DFT results

saddle point for the gas-phase Ti(CH3)Cl3 + SiH2I2 → Ti(CH3)Cl2I + SiH2ClI ligand-exchange reaction, singlet path by ωB97X-D3(BJ) → forming Si–Cl bond length 2.28 Å, Mayer bond order between the bond-forming Si and Cl atoms 0.70
the gas-phase addition MoOCl3 + SiH2Cl2 → Mo(SiH2ClO)Cl4 by ωB97X-D3(BJ) → distance in the product between the formerly bonded Si and Cl atoms 4.90 Å, MBO of the broken Si–Cl bond in the product 0.00, newly formed Mo–Cl bond distance in the product 2.24 Å, Mo-Cl Mayer BO (bond formed, product) 1.13, newly formed Si–O bond distance in the product 1.68 Å, Si-O Mayer BO (bond formed, product) 0.93
intermediate in the aqueous cleavage of the Si-Cl bond of Si(SiH3)3-Cl (a cluster model of silicon after a halogen's etch) by HF2⁻, 6 further explicit waters, etchant at 1 mol/L, associative path; at this point: adduct by B3LYP-D4/C-PCM → Si–Cl distance to the leaving group 2.591 Å, Si-F bond length (entering group) 1.783 Å, angle θ between the newly formed bond and the bond to the leaving group (LG) 180 deg
gas-phase reaction SiHClI2 + HI → SiHI3 + HCl by ωB97X-D3(BJ) → Si–Cl bond distance (reacting bond, first reactant) 2.03 Å, Mayer's bond order for the reacting silicon-chlorine bond in the first-listed reactant 1.21, Hirshfeld atomic charge on silicon in reactant 1 0.25 e, internuclear distance of the reacting H–I bond in the second reactant 1.61 Å, BO_Mayer(H–I) of the reacting bond in reactant 2 0.99